First-principles data

Compound, Case, Method, Remark, Initial-state Ga 1s binding-energy shift (relative to its element's mean in the defect-free film) [eV], Initial-state Ga 1s binding-energy shift (relative to the same atom without the defect) [eV]
low-density amorphous InGaZnO4 (5.53 g/cm³), "Ga atom (bonded to 4 O; 3.74 Å from the defect) at an O vacancy (charge +2; the missing O was bonded to 1 Ga and 2 Zn; nearest metals Zn at 2.2 Å, Ga at 2.3 Å, Zn at 2.5 Å, Zn at 3.1 Å and Ga at 3.7 Å)", r²SCAN, "not checked against measurements; a learned potential made the glass; without the cell's charged background, about 0.2 eV higher per unit of positive charge; with the core hole its sign may differ", 0.41, 0.46